First-principles data

Within MACE-MPA-0 (machine-learned potential), TlSe-type InGaTe2 (+2% uniaxial strain along [100]) is found to have a ΔE vs. the undeformed cell of 0.848 meV/atom and a uniaxial normal stress (compression negative) of 0.425 GPa.
gamma-caesium lead iodide (+1.5% biaxial strain in the (001) plane) was studied in DFT (PBEsol), where its ΔE vs. the undeformed cell equals 0.948 meV/atom and its mean in-plane stress (negative in compression) equals 0.334 GPa.
CrCoPt2 (space group P4/mmm) (+1.5% biaxial strain in the (001) plane) was studied in MACE-MPA-0 (machine-learned potential), where its ΔE vs. the undeformed cell equals 6.409 meV/atom and its mean in-plane stress (negative in compression) equals 4.676 GPa.
Within GFN1-xTB (tight binding), Sn2Si5C (space group I-4) (+1.2% biaxial strain in the (001) plane) is found to have a ΔE vs. the undeformed cell of 2.228 meV/atom and a mean in-plane stress (negative in compression) of 1.446 GPa.
Within rev-vdW-DF2, Li2TeCl6 (space group P-31m) (+1.5% uniaxial strain along [1-100]) is found to have a ΔE vs. the undeformed cell of 0.603 meV/atom and a uniaxial normal stress (compression negative) of 0.545 GPa.
Within DFT (r2SCAN), hanawaltite (Hg7O3Cl2) (-1% biaxial strain in the (001) plane) is found to have a ΔE vs. the undeformed cell of 1.037 meV/atom and a mean in-plane stress (negative in compression) of -0.696 GPa.
Ir2NiCuAl2 (space group P4mm) (-3.6% uniaxial strain along [110], other dimensions held) was studied in MACE-MPA-0 (machine-learned potential), where its ΔE vs. the undeformed cell equals 20.76 meV/atom and its uniaxial normal stress (compression negative) equals -15.05 GPa.
FeCoPd6 (space group P4/mmm) (-1.5% biaxial strain in the (001) plane) was studied in EAM (force field), where its ΔE vs. the undeformed cell equals 3.684 meV/atom and its mean in-plane stress (negative in compression) equals -2.893 GPa.
Ti4InPbN2 (space group P-6m2) (-3.6% biaxial strain in the (0001) plane) was studied in MACE-MPA-0 (machine-learned potential), where its ΔE vs. the undeformed cell equals 36.32 meV/atom and its mean in-plane stress (negative in compression) equals -11.36 GPa.
Ta3NbO10 (space group Cm) (+1.6% biaxial strain in the (001) plane, other dimensions held) was studied in DFT (r2SCAN), where its ΔE vs. the undeformed cell equals 12.38 meV/atom and its mean in-plane stress (negative in compression) equals 8.976 GPa.
Within DFT (PBEsol), Pb4CdS3Se2 (space group R3m) (+0.75% biaxial strain in the (11-20) plane) is found to have a ΔE vs. the undeformed cell of 0.720 meV/atom and a mean in-plane stress (negative in compression) of 0.652 GPa.
HfPd (space group P4/nmm) (-3% biaxial strain in the (110) plane) was studied in PET-OMat-S (machine-learned potential), where its ΔE vs. the undeformed cell equals 28.21 meV/atom and its mean in-plane stress (negative in compression) equals -8.731 GPa.
stannite Cu2CdSnTe4 (-1.5% uniaxial strain along [100]) was studied in MACE-MPA-0 (machine-learned potential), where its ΔE vs. the undeformed cell equals 0.564 meV/atom and its uniaxial normal stress (compression negative) equals -0.375 GPa.
chromous sulfide (space group P63/mmc) (+2.4% biaxial strain in the (0001) plane) was studied in MACE-MPA-0 (machine-learned potential), where its ΔE vs. the undeformed cell equals 7.334 meV/atom and its mean in-plane stress (negative in compression) equals 2.825 GPa.
Ba2ZnAsBi (space group P21/m) (-3% biaxial strain in the (010) plane, other dimensions held) was studied in DFT (r2SCAN), where its ΔE vs. the undeformed cell equals 14.72 meV/atom and its mean in-plane stress (negative in compression) equals -2.182 GPa.
Mg2AuInS4 (space group I-42m) (+3% biaxial strain in the (001) plane, other dimensions held) was studied in DFT (PBEsol), where its ΔE vs. the undeformed cell equals 16.45 meV/atom and its mean in-plane stress (negative in compression) equals 3.653 GPa.
Ru3Co2 (space group I4/mmm) (+2.4% uniaxial strain along [001]) was studied in PET-OMat-S (machine-learned potential), where its ΔE vs. the undeformed cell equals 4.629 meV/atom and its uniaxial normal stress (compression negative) equals 4.733 GPa.
WMo3 (space group P2/m) (+1.5% uniaxial strain along [001]) was studied in EAM (force field), where its ΔE vs. the undeformed cell equals 3.787 meV/atom and its uniaxial normal stress (compression negative) equals 5.114 GPa.
Within DFT (PBEsol), In2AgAu3Sn3 (space group P3m1) (+6.75% shear strain between [11-20] and [0001]) is found to have a ΔE vs. the undeformed cell of 4.418 meV/atom and a τ of 1.020 GPa.
Within SCAN+rVV10, ZrTa2SnSe8 (space group P2/m) (-1% uniaxial strain along [010]) is found to have a ΔE vs. the undeformed cell of 0.884 meV/atom and a uniaxial normal stress (compression negative) of -1.131 GPa.
Within r²SCAN+D3(BJ), COTe (space group R3m) (+2% uniaxial strain along [11-20]) is found to have a ΔE vs. the undeformed cell of 0.266 meV/atom and a uniaxial normal stress (compression negative) of 0.153 GPa.
CdI2-type silicon(IV) sulfide (space group P-3m1) (+4.5% shear strain between [0001] and [1-100]) was studied in PBEsol+D3(BJ), where its ΔE vs. the undeformed cell equals 1.991 meV/atom and its τ equals 0.781 GPa.
GeSi5 (space group P3m1) (-1.2% uniaxial strain along [11-20]) was studied in DFT-LDA, where its ΔE vs. the undeformed cell equals 1.554 meV/atom and its uniaxial normal stress (compression negative) equals -2.053 GPa.
PbSnSeTe (space group P4mm) (-3% uniaxial strain along [001]) was studied in PET-MAD-S 1.6 (machine-learned potential), where its ΔE vs. the undeformed cell equals 8.365 meV/atom and its uniaxial normal stress (compression negative) equals -2.573 GPa.
Within DFT (r2SCAN), Co2RhNi2Al5 (space group Amm2) (+1% biaxial strain in the (010) plane) is found to have a ΔE vs. the undeformed cell of 2.917 meV/atom and a mean in-plane stress (negative in compression) of 3.813 GPa.
Within DFT (r2SCAN), Ca2SnO4 (space group Pbam) (+3% biaxial strain in the (100) plane, other dimensions held) (remark: doubtful: two programs disagree under PBEsol) is found to have a ΔE vs. the undeformed cell of 20.75 meV/atom.
Within MEAM (force field), Pt7Cu (space group Fm-3m) (+3% biaxial strain in the (001) plane) is found to have a ΔE vs. the undeformed cell of 15.85 meV/atom and a mean in-plane stress (negative in compression) of 5.316 GPa.
Within PET-OMAD-S (machine-learned potential), delafossite YCuO2 (space group R-3m) (+2.4% biaxial strain in the (10-10) plane, other dimensions held) is found to have a ΔE vs. the undeformed cell of 16.71 meV/atom and a mean in-plane stress (negative in compression) of 6.960 GPa.
LiAgIn2Se4 (space group I-4) (-1% biaxial strain in the (100) plane) was studied in PET-MAD-S 1.6 (machine-learned potential), where its ΔE vs. the undeformed cell equals 0.652 meV/atom and its mean in-plane stress (negative in compression) equals -0.378 GPa.
Within MACE-MPA-0 (machine-learned potential), YFeB (space group P4/nmm) (+3% biaxial strain in the (001) plane, other dimensions held) is found to have a ΔE vs. the undeformed cell of 14.72 meV/atom and a mean in-plane stress (negative in compression) of 4.780 GPa.
Within PET-OMat-S (machine-learned potential), TiPt7 (space group I4/mmm) (+1% biaxial strain in the (001) plane) is found to have a ΔE vs. the undeformed cell of 2.120 meV/atom and a mean in-plane stress (negative in compression) of 2.171 GPa.
Within PET-OMAD-S (machine-learned potential), Pb5S2Se2Te (space group C2/m) (-0.75% uniaxial strain along [010]) is found to have a ΔE vs. the undeformed cell of 0.625 meV/atom and a uniaxial normal stress (compression negative) of -0.956 GPa.